Calculated properties

Fe3Ga (Immm), -1% uniaxial strain along [010] by r2SCAN meta-GGA -> maximum first-shell Fe–neighbour separation r_max 3.103 Å, average strain perpendicular to the loading direction 0.329 %
PbHg2ZnTe4 (Pmm2) by SCAN (remark: doubtful: it includes the strain energy of another functional's geometry) -> formation enthalpy -0.22 eV atom⁻¹
TiNb2Al2 (P4/mbm), on the lattice of TiMo2Al2 by SCAN -> electronic density of states near the Fermi level (within about 0.2 eV) 0.710 states/eV per atom
TiZr3N4 (Pmmm) by DFT-LDA (remark: doubtful: it includes the strain energy of another functional's geometry) -> formation enthalpy -2.14 eV atom⁻¹
HfTiZrPd (P4mm) by r2SCAN meta-GGA -> theoretical bandgap 0.00 eV
Sc2RuPt (P4/mmm), +3% biaxial strain in the (100) plane by DFT (PBEsol) -> energy difference ΔE with respect to the unstrained lattice 27.19 meV per atom, mean in-plane stress (negative in compression) 8.521 GPa
Ba2NF (R-3m), at 2 GPa by rev-vdW-DF2 -> atomic volume 22.4 Å³/atom
Mo3S5Te (Cm) by rVV10 -> electron effective mass 0.73 m_0
MgZnS2 (I-42d), at 4 GPa by r2SCAN meta-GGA -> lowest zone-center optical phonon frequency (negative if imaginary) 97.15 1/cm, mean high-frequency relative permittivity 4.530, static refractive index n(0) averaged over directions 2.128, Δn (n_e − n_o) 0.015
La2Rh (R-3m), -2.4% biaxial strain in the (0001) plane by PET-MAD-S 1.6 (machine-learned potential) -> energy difference ΔE with respect to the unstrained lattice 8.595 meV per atom, mean in-plane stress (negative in compression) -1.721 GPa
zirconium diphosphide (ZrP2) (P6/mmm) by HISS -> electronic density of states near the Fermi level (within about 0.2 eV) 0.444 states/eV per atom, average Fermi velocity 9.359 10⁵ m/s
K5AgO2S (P4/mmm) by HSE06 hybrid DFT -> bulk modulus K 26 GPa
AlSiS3 (P-31m) by DFT-LDA -> formation enthalpy -0.93 eV atom⁻¹
MgVI4 (R-3m), +3.6% uniaxial strain along [11-20] by SCAN+rVV10 -> highest spin magnetic moment among all atomic sites 2.687 Bohr magnetons
zinc-blende CdTe (F-43m), +2% biaxial strain in the (110) plane, other dimensions held by HSE06 hybrid DFT -> theoretical smallest direct gap 1.319 eV; vs measured: unstrained CdTe (zinc blende, F-43m): band gap = 1.5 eV
TaNb2Ge6 (C222) by r2SCAN meta-GGA -> length of lattice vector a 4.975 Å, b lattice parameter 8.622 Å, unit-cell parameter c 6.763 Å, density 9.187 g/cm³, mean NN distance 2.664 Å
MgY3N (Pm-3m) by MACE-MPA-0 (machine-learned potential) -> lowest zone-center optical phonon frequency (negative if imaginary) 104.0 1/cm
BaCdSn2Se4 (C2/m), on the lattice of PbCdSn2Se4 by DFT (PBEsol) (remark: without LO-TO splitting) -> maximum zone-center phonon frequency (no LO-TO splitting) 168 1/cm
KCdSb (P63/mmc) by r2SCAN meta-GGA -> formation enthalpy -0.51 eV atom⁻¹
Cs2AuBr (Fm-3m) by vdW-DF3-opt2 -> atomic volume 38.3 Å³/atom
NaAlS2 (P-3m1) by DFT (PBEsol) -> lowest zone-center optical phonon frequency (negative if imaginary) 134.3 1/cm, mean high-frequency relative permittivity 5.361, static refractive index n(0) averaged over directions 2.315, Δn (n_e − n_o) -0.242
NiCoO2 (R-3m) by r2SCAN meta-GGA -> atomic volume 9.4 Å³/atom
BaBiPO6 (P312) by r²SCAN+D3(BJ)-ATM -> formation enthalpy -1.95 eV atom⁻¹
ScAlN2 (Pmm2) by r2SCAN meta-GGA -> lowest zone-center optical phonon frequency (negative if imaginary) 122.3 1/cm
Ti6SiSn2 (P-62m) by r2SCAN meta-GGA -> ρ_ab (phonon-limited, 300 K) 109.4 micro-ohm cm, c-axis ρ_e-ph at room temperature 17.54 micro-ohm cm, EPC constant λ 0.187, electron mean free path λ (300 K) 7.026 nm
RhAu (I41/amd) by r2SCAN meta-GGA -> atomic volume 15.7 Å³/atom
Ba2AgSb (R3m) by DFT (PBEsol) (remark: doubtful) -> mean high-frequency relative permittivity 12.41, static refractive index n(0) averaged over directions 3.523
4H hexagonal metallic silver, +2% biaxial strain in the (0001) plane by EAM (force field) -> lowest zone-center optical phonon frequency (negative if imaginary) 58.06 1/cm
MgCdHgZnTe4 (Pm) by r²SCAN+D3(BJ) -> formation enthalpy -0.55 eV atom⁻¹
Pb2CdI6 (P-31m) by PBEsol+D3 -> atomic volume 38.1 Å³/atom
TiNbN2 (Pmma) by HSE06 hybrid DFT -> lowest zone-center optical phonon frequency (negative if imaginary) 190.5 1/cm
BaLaS2F (P4/nmm), +1% biaxial strain in the (100) plane by revPBE0 -> theoretical bandgap 2.17 eV